DFT results

aminated monoclinic HfO2(001), with 3.8 bridging NH2 and 3.8 bridging OH per nm², reaction O-H* + HfCl4 → O-HfCl3* + HCl, 1.06 nm² cell | optB88-vdW//r²SCAN+rVV10 (remark: r2SCAN+rVV10 missed its lab check on barriers; the slab has a lower form) | activation energy from the adsorbed state 1.11 eV | ΔE‡ relative to the separated reactants -1.04 eV
bare W(110) surface, reaction C8H18O3P* → C8H18O2P* + O* at a full inhibitor layer of octylphosphonic acid (bound by OctPO3H2 → PC8H18O3* + ½ H2; 5.4 per nm²), 1.48 nm² supercell | optB88-vdW//r²SCAN+rVV10 (remark: r2SCAN+rVV10 missed its lab check on layers' densities and losses; the products may lie far above their lowest places) | ΔE_rxn (adsorbed products) -0.18 eV